Calculated properties

Compound; Symmetry; Case; Theory; Remark; log₁₀ K_eq for the pairing reaction X + Y ⇌ XY at 100 °C (dilute limit, concentrations normalized per host atom); log₁₀ K_eq for the pairing reaction X + Y ⇌ XY at 400 °C (dilute limit, concentrations normalized per host atom)
Al (aluminium); #225; B-N interstitial pair, 108-site supercell; RPBE on rescaled r2SCAN geometries; "not checked against measurements; takes r2SCAN's k-mesh correction, which is too large for this functional; only an order of magnitude, with no vibrational entropy"; 3.9; 2.7
Cu; Fm-3m; B-O pair (interstitial B and interstitial O), 108-site supercell; PBEsol on rescaled r2SCAN geometries; "not checked against measurements; the lone B has another site of nearly the same energy; only an order of magnitude, with no vibrational entropy"; 4.2; 2.8